Computed values

Task: estimate the AM05+U result for Ni₂AsBr (No. 115) (+2.4% uniaxial strain along [100]).
Answer: volume per atom 17.8 Å³/atom

Q: What does GFN1-xTB (tight binding) give for SiGe (No. 194)?
A: The volume per atom is 18.6 Å³/atom.

Task: estimate the MACE-MPA-0+D3(BJ) (machine-learned potential) result for Cs6OBr4 (R-3c).
Answer: volume per atom 42.9 Å³/atom

Task: estimate the PET-OMat-S (machine-learned potential) result for ScNbO₄ (No. 115).
Answer: volume per atom 11.0 Å³/atom